Simulation summary

GaSr3 [P6_3/m] by Meep, on r²SCAN -> polarization extinction ratio (PER) of the wire grid at 365 nm 12.8 dB, wire-grid transmittance T at λ = 365 nm 56 %